We ran r2SCAN on scheelite-type SrMoO4 (space group I41/a) (at 600 K) and found that its lattice thermal conductivity is 2.0 W/(m·K), its monoisotopic lattice thermal conductivity is 2.1 W/(m·K), its lattice thermal conductivity at a grain size of 100 nm is 1.8 W/(m·K), its phonon thermal diffusivity is 0.79 mm²/s, its CV per unit volume is 2.59 MJ/(m³ K) and its anharmonic phonon linewidth as a percentage of phonon frequency (weighted by heat capacity) is 4.4.
We ran r2SCAN on ZnPdGaO4 (space group C2/m) (at 600 K) and found that its lattice thermal conductivity is 4.2 W/(m·K), its monoisotopic lattice thermal conductivity is 4.2 W/(m·K), its lattice thermal conductivity at a grain size of 100 nm is 3.3 W/(m·K), its phonon thermal diffusivity is 1.2 mm²/s, its CV per unit volume is 3.53 MJ/(m³ K) and its anharmonic phonon linewidth as a percentage of phonon frequency (weighted by heat capacity) is 6.2.
We ran r2SCAN on Zn3CrN4 (space group Pmn21) (at 600 K) and found that its lattice thermal conductivity is 13 W/(m·K), its monoisotopic lattice thermal conductivity is 13 W/(m·K), its lattice thermal conductivity at a grain size of 100 nm is 5.9 W/(m·K), its phonon thermal diffusivity is 3.7 mm²/s, its CV per unit volume is 3.35 MJ/(m³ K) and its anharmonic phonon linewidth as a percentage of phonon frequency (weighted by heat capacity) is 3.5.
When Ba2P2TeO9 (space group P-1) (at 300 K) is calculated with r2SCAN, the lattice thermal conductivity is 1.4 W/(m·K), the monoisotopic lattice thermal conductivity is 1.4 W/(m·K), the lattice thermal conductivity at a grain size of 100 nm is 1.1 W/(m·K), the phonon thermal diffusivity is 0.73 mm²/s, the CV per unit volume is 1.91 MJ/(m³ K) and the anharmonic phonon linewidth as a percentage of phonon frequency (weighted by heat capacity) is 3.3.
We ran r2SCAN on CuRhSnS4 (space group Imma) (at 300 K) and found that its lattice thermal conductivity is 7.5 W/(m·K), its monoisotopic lattice thermal conductivity is 7.6 W/(m·K), its lattice thermal conductivity at a grain size of 100 nm is 3.6 W/(m·K), its phonon thermal diffusivity is 3.8 mm²/s, its CV per unit volume is 1.98 MJ/(m³ K) and its anharmonic phonon linewidth as a percentage of phonon frequency (weighted by heat capacity) is 1.3.
When YBi2InO6 (space group P21/c) (at 600 K) is calculated with r2SCAN, the lattice thermal conductivity is 1.9 W/(m·K), the monoisotopic lattice thermal conductivity is 1.9 W/(m·K), the lattice thermal conductivity at a grain size of 100 nm is 1.7 W/(m·K), the phonon thermal diffusivity is 0.70 mm²/s, the CV per unit volume is 2.76 MJ/(m³ K) and the anharmonic phonon linewidth as a percentage of phonon frequency (weighted by heat capacity) is 6.7.
We ran r2SCAN on Ca2AlTiSi2O9F (space group P1) (at 600 K) and found that its lattice thermal conductivity along the a axis is 2.7 W/(m·K), its lattice contribution to the b-axis thermal conductivity is 2.5 W/(m·K) and its c-axis lattice thermal conductivity is 1.9 W/(m·K).
We ran r2SCAN on AgGaSiS4 (space group I-4) (at 300 K) and found that its lattice thermal conductivity is 2.8 W/(m·K), its monoisotopic lattice thermal conductivity is 2.8 W/(m·K), its lattice thermal conductivity at a grain size of 100 nm is 1.6 W/(m·K), its phonon thermal diffusivity is 1.7 mm²/s, its CV per unit volume is 1.62 MJ/(m³ K) and its anharmonic phonon linewidth as a percentage of phonon frequency (weighted by heat capacity) is 2.4.
We ran r2SCAN on ZnSiP (space group C2/m) (at 600 K) and found that its lattice thermal conductivity is 5.9 W/(m·K), its monoisotopic lattice thermal conductivity is 6.0 W/(m·K), its lattice thermal conductivity at a grain size of 100 nm is 4.8 W/(m·K), its phonon thermal diffusivity is 2.8 mm²/s, its CV per unit volume is 2.09 MJ/(m³ K) and its anharmonic phonon linewidth as a percentage of phonon frequency (weighted by heat capacity) is 2.8.
When BaSb2O4 (space group C2/m) (at 300 K) is calculated with r2SCAN+rVV10, the lattice thermal conductivity along the a axis is 0.92 W/(m·K), the lattice contribution to the b-axis thermal conductivity is 6.6 W/(m·K) and the c-axis lattice thermal conductivity is 1.4 W/(m·K).
We ran r2SCAN on SrLaON (space group Pmma) (at 600 K) and found that its lattice thermal conductivity is 5.0 W/(m·K), its monoisotopic lattice thermal conductivity is 5.0 W/(m·K), its lattice thermal conductivity at a grain size of 100 nm is 3.5 W/(m·K), its phonon thermal diffusivity is 2.6 mm²/s, its CV per unit volume is 1.93 MJ/(m³ K) and its anharmonic phonon linewidth as a percentage of phonon frequency (weighted by heat capacity) is 6.2.
We ran r2SCAN+U on Sr6YMn(BO3)6 (space group P-1) (at 300 K) and found that its lattice thermal conductivity is 1.9 W/(m·K), its monoisotopic lattice thermal conductivity is 1.9 W/(m·K), its lattice thermal conductivity at a grain size of 100 nm is 1.6 W/(m·K), its phonon thermal diffusivity is 0.84 mm²/s, its CV per unit volume is 2.29 MJ/(m³ K) and its anharmonic phonon linewidth as a percentage of phonon frequency (weighted by heat capacity) is 2.7.
When orthorhombic SrIrO3 (at 300 K) is calculated with r2SCAN, the lattice thermal conductivity along the a axis is 3.6 W/(m·K), the lattice contribution to the b-axis thermal conductivity is 4.0 W/(m·K) and the c-axis lattice thermal conductivity is 3.8 W/(m·K).
When ZrAsO4 (space group Cm) (at 300 K) is calculated with r2SCAN, the lattice thermal conductivity is 4.4 W/(m·K), the monoisotopic lattice thermal conductivity is 4.4 W/(m·K), the lattice thermal conductivity at a grain size of 100 nm is 3.2 W/(m·K), the phonon thermal diffusivity is 2.1 mm²/s, the CV per unit volume is 2.07 MJ/(m³ K) and the anharmonic phonon linewidth as a percentage of phonon frequency (weighted by heat capacity) is 2.4.
We ran r2SCAN on Zn2AlO2N (space group Cmc21) (at 300 K) and found that its lattice thermal conductivity along the a axis is 24 W/(m·K), its lattice contribution to the b-axis thermal conductivity is 27 W/(m·K) and its c-axis lattice thermal conductivity is 26 W/(m·K).
When tetragonal Lu2Ge2O7 (at 300 K) is calculated with r2SCAN, the lattice thermal conductivity is 4.7 W/(m·K), the monoisotopic lattice thermal conductivity is 4.7 W/(m·K), the lattice thermal conductivity at a grain size of 100 nm is 3.0 W/(m·K), the phonon thermal diffusivity is 1.9 mm²/s, the CV per unit volume is 2.46 MJ/(m³ K) and the anharmonic phonon linewidth as a percentage of phonon frequency (weighted by heat capacity) is 1.9.
We ran r2SCAN+rVV10 on LaTeCl (space group P4/nmm) (at 600 K) and found that its lattice thermal conductivity along the a axis is 2.2 W/(m·K), its lattice contribution to the b-axis thermal conductivity is 2.2 W/(m·K) and its c-axis lattice thermal conductivity is 1.7 W/(m·K).
We ran r2SCAN on BaCr2S4 (space group Pmmn) (at 300 K) and found that its lattice thermal conductivity along the a axis is 7.2 W/(m·K), its lattice contribution to the b-axis thermal conductivity is 3.1 W/(m·K) and its c-axis lattice thermal conductivity is 7.6 W/(m·K).
We ran r2SCAN on Zn2MnAl3S8 (space group R-3m) (at 600 K) (remark: metallic, and in good metals electrons carry most of the heat; the lattice part leaves out scattering by electrons, so may be too high) and found that its lattice thermal conductivity is 4.2 W/(m·K), its monoisotopic lattice thermal conductivity is 4.2 W/(m·K), its lattice thermal conductivity at a grain size of 100 nm is 3.0 W/(m·K), its phonon thermal diffusivity is 1.9 mm²/s, its CV per unit volume is 2.22 MJ/(m³ K) and its anharmonic phonon linewidth as a percentage of phonon frequency (weighted by heat capacity) is 3.8.
We ran r2SCAN on Ag2Mg2TeO6 (space group C2/m) (at 600 K) and found that its lattice thermal conductivity is 5.4 W/(m·K), its monoisotopic lattice thermal conductivity is 5.4 W/(m·K), its lattice thermal conductivity at a grain size of 100 nm is 3.7 W/(m·K), its phonon thermal diffusivity is 1.9 mm²/s, its CV per unit volume is 2.78 MJ/(m³ K) and its anharmonic phonon linewidth as a percentage of phonon frequency (weighted by heat capacity) is 5.5.
When double perovskite Gd2ZnTiO6 (at 300 K) is calculated with r2SCAN, the lattice thermal conductivity along the a axis is 3.7 W/(m·K), the lattice contribution to the b-axis thermal conductivity is 3.3 W/(m·K) and the c-axis lattice thermal conductivity is 3.7 W/(m·K).
When Ca2NAt (space group R-3m) (at 300 K) is calculated with r2SCAN, the lattice thermal conductivity along the a axis is 3.9 W/(m·K), the lattice contribution to the b-axis thermal conductivity is 3.9 W/(m·K) and the c-axis lattice thermal conductivity is 2.4 W/(m·K).
We ran r2SCAN+rVV10 on Na3Mg2UTe6 (space group C2/m) (at 300 K) and found that its lattice thermal conductivity is 1.0 W/(m·K), its monoisotopic lattice thermal conductivity is 1.1 W/(m·K), its lattice thermal conductivity at a grain size of 100 nm is 0.86 W/(m·K), its phonon thermal diffusivity is 0.77 mm²/s, its CV per unit volume is 1.37 MJ/(m³ K) and its anharmonic phonon linewidth as a percentage of phonon frequency (weighted by heat capacity) is 4.6.
When CrWO4 (space group Cmmm) (at 600 K) is calculated with r2SCAN+U, the lattice thermal conductivity is 17 W/(m·K), the monoisotopic lattice thermal conductivity is 17 W/(m·K), the lattice thermal conductivity at a grain size of 100 nm is 11 W/(m·K), the phonon thermal diffusivity is 4.8 mm²/s, the CV per unit volume is 3.53 MJ/(m³ K) and the anharmonic phonon linewidth as a percentage of phonon frequency (weighted by heat capacity) is 2.2.